Calculated properties

gaseous W(iPr)F5, name: pentafluoro(isopropyl)tungsten; ωB97M-V//ωB97X-D3(BJ) (remark: not checked against measurements); first vertical ionization energy: 10.65 eV; vertical first electron affinity: 2.23 eV; EA (adiabatic): 2.86 eV; VDE of the anion: 3.46 eV
gaseous Ga(OMe)3, name: trimethoxogallium; ωB97M-V//ωB97X-D3(BJ) (remark: not checked against measurements); first vertical ionization energy: 10.21 eV; adiabatic ionization energy (rearranged cation): 8.88 eV; EA (adiabatic): 0.73 eV; VDE of the anion: 1.96 eV
gaseous IBr, name: iodine monobromide; B2GP-PLYP-D3(BJ)//ωB97X-D3(BJ) (remark: not checked against measurements); first vertical ionization energy: 9.63 eV; adiabatic IP: 9.62 eV; EA (adiabatic): 2.58 eV
gaseous BClI, name: chloroiodoboron; CCSD(T)//ωB97X-D3(BJ) (remark: not checked against measurements); first vertical ionization energy: 8.16 eV; vertical first electron affinity: 0.92 eV; EA (adiabatic): 1.76 eV; VDE of the anion: 2.57 eV